r²SCAN gives neutral antisite Ge on the Sn sublattice (site 5 of 5) in Sn₅Ge₉ [Cm] (42-atom cell, Ge-rich) a defect formation enthalpy ΔHf of 0.12 eV.
PBEsol gives a neutral Zn-on-Ca antisite in CaZnSbH [P3m1] (36-atom cell, from the pure elements) a defect formation enthalpy ΔHf of 3.61 eV.
PBEsol gives a neutral Ag vacancy in AuAgIn4 [P4/mmm] (24-atom cell, from the pure elements) a defect formation enthalpy ΔHf of 0.62 eV.
r²SCAN predicts that a neutral Si vacancy (site 4 of 12) in GeSi₁₂C₃ [P1] (32-atom cell, from the pure elements) has a defect formation enthalpy ΔHf of 0.97 eV.
MS-B86bl predicts that a neutral C vacancy (site 2 of 3) in Ta₄V₂C₃ [P3m1] (36-atom cell, from the pure elements) (remark: doubtful: it includes the strain energy of another functional's geometry) has a defect formation enthalpy ΔHf of 3.01 eV.
PBEsol predicts that neutral antisite Nb on the Ti sublattice (site 1 of 4) in HfTi₄NbN₆ [P4mm] (48-atom cell, from the pure elements) has a defect formation enthalpy ΔHf of 1.32 eV.
PET-MAD-S 1.6 (machine-learned potential) predicts that a neutral Ge vacancy (next to 2 Ge and 2 Si) in SiGe [R3] (32-atom cell, Ge-rich) has a defect formation enthalpy ΔHf of 1.78 eV.
AM05 predicts that a neutral Ta vacancy in TaRuCo [P6₃/mmc] (36-atom cell, from the pure elements) (remark: doubtful: it includes the strain energy of another functional's geometry) has a defect formation enthalpy ΔHf of 3.36 eV.
mBEEF predicts that a neutral Ag vacancy (site 2 of 4) in AgAl [I4mm] (24-atom cell, Al-rich) (remark: doubtful: it includes the strain energy of another functional's geometry) has a defect formation enthalpy ΔHf of 0.61 eV.
LDA predicts that the neutral Ti self-interstitial in ZrTi₂GeO₈ [Cm] (36-atom cell, from the pure elements) (remark: doubtful: it includes the strain energy of another functional's geometry) has a defect formation enthalpy ΔHf of -0.57 eV.
PBEsol gives a neutral Ta vacancy (next to 8 Mo) in TaMo [P4mm] (24-atom cell, Ta-rich) a defect formation enthalpy ΔHf of 4.85 eV.
HSE06 gives a neutral Ga vacancy (site 1 of 3) in Ba₂MgZn₃Ga₄ [P4̄m2] (30-atom cell, from the pure elements) (remark: doubtful: it includes the strain energy of another functional's geometry) a defect formation enthalpy ΔHf of 0.94 eV.
r2SCAN+SOC gives neutral antisite Zr on the In sublattice (next to 6 In, 4 Ti and 2 Zr) in ZrTi₂In₅ [I4/mmm] (32-atom cell, from the pure elements) (remark: doubtful: it includes the strain energy of another functional's geometry) a defect formation enthalpy ΔHf of 0.52 eV.
r²SCAN predicts that neutral antisite Hf on the Rh sublattice in Hf₂ZrRh [P4/mmm] (32-atom cell, from the pure elements) has a defect formation enthalpy ΔHf of 3.08 eV.
r2SCAN+D3(BJ)-ATM predicts that a neutral Mg vacancy in BaMg2S3 [Immm] (30-atom cell, from the pure elements) has a defect formation enthalpy ΔHf of 5.98 eV.
LDA predicts that a neutral Au vacancy (site 2 of 2) in Zr₃Ti₃Au₂ [Pmm2] (32-atom cell, from the pure elements) (remark: doubtful: it includes the strain energy of another functional's geometry) has a defect formation enthalpy ΔHf of 4.46 eV.